When CH2CHCH2O(ads) → CH2CHCHO(ads) + H(ads) on the Ru(0001) surface is calculated with rev-vdW-DF2, the breaking C-H bond distance at the TS is 1.60 Å, the magnitude of the imaginary frequency at the transition state in the rigid-slab approximation is 706 1/cm, the total net Bader charge of the adsorbed species in the TS geometry is -0.66 e and the change in forward activation energy on including zero-point energy is -0.16 eV.

When the reaction RhCp(CO)2* + O* → Rh(cyclo[CCHCHCHCH])(CO)2* + OH* on Rh(111) precovered with 5.1 O per nm² (1.57 nm² cell) is calculated with rev-vdW-DF2, the breaking C-H bond distance at the TS is 1.48 Å, the TS H···O distance (bond formation) is 1.12 Å, the magnitude of the imaginary frequency at the transition state in the rigid-slab approximation is 896 1/cm, the total net Bader charge of the adsorbed species in the TS geometry is -0.64 e and the change in forward activation energy on including zero-point energy is -0.18 eV.

When the elementary step CHCHCHC* + O* → CCHCHC* + OH* on Ir(111) is calculated with rev-vdW-DF2, the breaking C-H bond distance at the TS is 1.38 Å, the TS H···O distance (bond formation) is 1.29 Å, the magnitude of the imaginary frequency at the transition state in the rigid-slab approximation is 1613 1/cm, the total net Bader charge of the adsorbed species in the TS geometry is -1.23 e and the change in forward activation energy on including zero-point energy is -0.16 eV.

When CH3CCHC(CH3)O(ads) → CH3CCHC(CH2)O(ads) + H(ads) on the Mo(110) surface is calculated with rev-vdW-DF2, the breaking C-H bond distance at the TS is 1.47 Å, the magnitude of the imaginary frequency at the transition state in the rigid-slab approximation is 933 1/cm, the total net Bader charge of the adsorbed species in the TS geometry is -1.66 e and the change in forward activation energy on including zero-point energy is -0.12 eV.